amorphous InGaZnO4, O atom (neighbours Ga at 1.89 Å (which has 4 O), Ga at 1.90 Å (5 O), In at 2.08 Å (6 O)), defect-free, quenched sample 2, 1 eV broadening, energy scale calibrated to ZnO's measured peak by LAK with a full core hole on r2SCAN geometries (remark: not checked against measurements; a learned potential made the glass) => O K-edge XAS peak cross-section (1st of 3 peaks) 1.20 Mb, σ_abs at O K-edge peak 2 of 3 0.55 Mb, σ_peak (O K-edge XAS, peak 3 of 3) 0.84 Mb